Calculated properties

compound, case, functional, remark, result
"thermal ALD of ZrSi2 on Si-terminated ZrSi2(021) (axes c < a < b) from Zr(N(CH3)2)3Cp, then SiCl4, then H2", "doses: 10 Pa for 2 s then 100 Pa for 10 s then 100 Pa for 10 s, with 5 s purges", a mean-field microkinetic model on rev-vdW-DF2 (worse than guessing on published processes), "this model missed its lab check; the model has no sink for the precursor's carbon, so any that stays limits growth; no growth of ZrSi2, with solid ZrN favoured; that may be false, as this functional puts deposition too far uphill", net growth per cycle (GPC) of Si at 100 °C 0.00 atoms/nm²; net growth per cycle (GPC) of Zr at 100 °C 0.00 atoms/nm²; net growth per cycle (GPC) of Si at 300 °C -0.0053 atoms/nm²; net growth per cycle (GPC) of Zr at 300 °C 0.00 atoms/nm²
thermal TiSi₂ ALD on Si-terminated C49-TiSi₂(021) (a < c < b) using Ti(CH₃)Cl₃/Si₃H₈ cycles, "doses: 10 Pa for 2 s then 100 Pa for 10 s, with 5 s purges", a mean-field microkinetic model on RPBE//rev-vdW-DF2 (worse than guessing on published processes), "this model missed its lab check; the model has no sink for the precursor's carbon, so any that stays limits growth; no growth of TiSi2; that may be false, as this functional puts deposition too far uphill", net growth per cycle (GPC) of Si at 400 °C 0.00 atoms/nm²; net growth per cycle (GPC) of Ti at 400 °C 0.00 atoms/nm²
"thermal ALD of TiSi onto the Si-terminated TiSi(210) substrate (b < c < a axis convention) from Ti(N(CH₃)₂)4, then Si₃H₈", "doses: 10 Pa for 2 s then 100 Pa for 10 s, with 5 s purges", a mean-field microkinetic model on rev-vdW-DF2 (worse than guessing on published processes), "this model missed its lab check; growth from the precursor alone may be false; the model has no sink for the precursor's carbon, so any that stays limits growth; saturation is unsure, as dense layers rebuild the surface; no growth of TiSi, with solid C favoured; that may be false, as this functional puts deposition too far uphill", net growth per cycle (GPC) of Si at 100 °C 0.00 atoms/nm²; net growth per cycle (GPC) of Ti at 100 °C 0.00 atoms/nm²; net growth per cycle (GPC) of Si at 400 °C 0.00 atoms/nm²; net growth per cycle (GPC) of Ti at 400 °C 0.00 atoms/nm²
"thermally activated (plasma-free) ALD of Ti₅Si₃ on Ti₅Si₃(0001) exposing both Si and Ti, half-cycles in the order TiF₄, SiH₄", "doses: 10 Pa for 2 s then 100 Pa for 10 s, with 5 s purges", a mean-field microkinetic model on optB88-vdW//rev-vdW-DF2 (worse than guessing on published processes), "this model missed its lab check; some by-products' volatility is assumed; no growth of Ti5Si3, with solid TiH2 favoured; that may be false, as this functional puts deposition too far uphill", net growth per cycle (GPC) of Si at 100 °C 0.00 atoms/nm²; net growth per cycle (GPC) of Ti at 100 °C 0.00 atoms/nm²